| Crystal | Symmetry | System | Theory | Remark | Lattice thermal conductivity κL (300 K, 1e17 defects/cm³) [W m⁻¹ K⁻¹] | Phonon thermal conductivity at 300 K and a defect density of 1 × 10¹⁸ cm⁻³ [W m⁻¹ K⁻¹] | Lattice heat conductivity for 1 × 10¹⁹ defects per cubic centimeter at 300 K [W m⁻¹ K⁻¹] | κ_latt(300 K) at a defect concentration of 1×10²⁰ cm⁻³ [W m⁻¹ K⁻¹] |
|---|---|---|---|---|---|---|---|---|
| 3C-SiC | F-43m | Zr on C's site, neutral, Zr relaxed off the site, like an interstitial beside a vacancy | HSE06 (partly with r2SCAN force constants) + T-matrix and Boltzmann transport | the same calculation in r2SCAN missed its lab check; may not be converged in the phonon mesh; from a small supercell, whose images affect the defect strongly | 535 | 498 | 353 | 152 |